At the SevenNet-l3i5 (machine-learned potential) level, Mg2Cd3ZnO6 in C2 shows a formation energy of -1.55 eV/atom.
According to PBEsol, In5PAsSb3 in Imm2 has a formation energy of -0.09 eV/atom.
At the r²SCAN level, copper germanium sulphide in Cmc21 shows a formation energy of -0.42 eV/atom. Experiment gives Cu2GeS3 (Cc) a formation enthalpy of -213.7 kJ/mol (298 K, EMF).
At the HSE06 level, MoSi2-type Ti2Zn shows a formation energy of -0.17 eV/atom.
At the LDA level, Ti3Ru in Fm-3m shows a formation energy of -0.31 eV/atom.
According to PBEsol+D3, Na4AuI2Cl in P2/m has a formation energy of -1.26 eV/atom.
According to PBEsol, Pb2CaSbBr2Cl in P4/mmm has a formation energy of -0.99 eV/atom.
According to LDA, Ca4Pd4MgZn in C2/m (remark: doubtful: it includes the strain energy of another functional's geometry) has a formation energy of -0.67 eV/atom.
According to r2SCAN+rVV10, NiCuGa in Amm2 has a formation energy of -0.13 eV/atom.
According to r²SCAN, Sn2AlNbO6 in Pmm2 has a formation energy of -2.30 eV/atom.
According to LDA, TaSnS3Te in P3m1 has a formation energy of -0.64 eV/atom.
At the PBEsol level, Cd2HgZn2S5 in R3m shows a formation energy of -0.60 eV/atom.
According to RPA@r2SCAN, Ni2AlSi in Fm-3m has a formation energy of -0.45 eV/atom.
At the HSE06 level, SrCa2Te3 in P-3m1 (remark: doubtful: it includes the strain energy of another functional's geometry) shows a formation energy of -1.87 eV/atom.
At the SevenNet-l3i5 (machine-learned potential) level, La3GaO in Pm-3m shows a formation energy of -1.43 eV/atom.
At the PBEsol level, SrCdSSe in R3m shows a formation energy of -1.29 eV/atom.
According to LDA, ScCu3Al2O6 in P-3m1 (remark: doubtful: it includes the strain energy of another functional's geometry) has a formation energy of -2.37 eV/atom.
At the TM level, ZrRu4Al3 in P4/mmm shows a formation energy of -0.66 eV/atom.
According to r2SCAN+rVV10, SrScZn2Ga2 in P-3m1 (remark: doubtful: it includes the strain energy of another functional's geometry) has a formation energy of -0.55 eV/atom.
According to MACE-MPA-0 (machine-learned potential), HfZrGe2O8 in I-4m2 has a formation energy of -2.71 eV/atom.
At the optB88-vdW level, YScCu6 in P4/mmm shows a formation energy of -0.16 eV/atom.
According to PBEsol, RbOsF6 in R-3m has a formation energy of -2.17 eV/atom.
At the r²SCAN level, La4Se3O in Pm-3m shows a formation energy of -2.23 eV/atom.
At the GAM level, CaAg2In in P4/mmm shows a formation energy of -0.11 eV/atom.